DFT results

DFT-LDA predicts that intermetallic Ag3Cu3Sn2 (Pmm2) (-2% isotropic strain within the (001) plane) has a V/N of 15 A^3/atom.
DFT (PBEsol) gives SnSi2GeO8 (C2) (ε_[010] = +1.2%, uniaxial) an E_strain of 0.173 meV per atom and a uniaxial stress σ (positive in tension) of 0.339 GPa.
DFT-LDA gives AlInSb2 (aluminum indium antimonide) (P-4m2) (ε_[001] = +0.75%, uniaxial) a V/N of 31 A^3/atom.
PBE0@PBE gives Na2BaMgPNO8 (P3) (+1.2% uniaxial strain along [11-20]) a calculated min. direct gap of 7.337 eV.
DFT (PBE) gives Li2TaNbO6 (lithium tantalum niobium oxide) (R-3) (+2.4% isotropic strain within the (0001) plane) a calculated min. direct gap of 2.917 eV.
DFT (PBEsol) predicts that HfZrO4 (hafnium zirconium oxide) (P2_1/c) has a lowest ω_opt(Γ) (< 0 if imaginary) of 87.46 cm-1, an average electronic part of the relative permittivity of 4.939 and a n_∞ (orientational average) of 2.222.
HSE06@PBE gives ZrPtSe4 (zirconium platinum selenide) (P2/c) a calculated min. direct gap of 0.863 eV.
rev-vdW-DF2 gives MoWTe4 (molybdenum tungsten telluride) (P-6m2) a V/N of 25 A^3/atom.
DFT (PBE) predicts that In2GeHfO7 (Cm) (+3% isotropic strain within the (001) plane) has a V/N of 15 A^3/atom.
r2SCAN meta-GGA predicts that PbSrIr2O6 (lead strontium iridium oxide) (P-6m2) has a V/N of 14 A^3/atom.
DFT (PBEsol) predicts that Cs4Au6S5 (cesium gold sulfide) (P31m) has a lowest ω_opt(Γ) (< 0 if imaginary) of 22.05 cm-1, an average electronic part of the relative permittivity of 4.601, a n_∞ (orientational average) of 2.145 and a birefringence n_∥ − n_⊥ relative to the optic axis of -0.281.
DFT (PBE) predicts that ScAlBN3 (P3m1) has a V/N of 10 A^3/atom.